YScAl2N4 in R3m
functional: DFT (r2SCAN)
orientationally averaged effective hole mass (harmonic average): 0.482 mₑ

Ba4PbO5 in I4, fixed Sr4PbO5 cell
functional: DFT (r2SCAN)
remark: doubtful
orientationally averaged effective hole mass (harmonic average): 1.064 mₑ

SnClI in Pnma
functional: r²SCAN+rVV10
remark: doubtful
orientationally averaged effective hole mass (harmonic average): 0.642 mₑ

Na2ZnF4 in I4/mmm
functional: DFT-PBEsol
orientationally averaged effective hole mass (harmonic average): 1.188 mₑ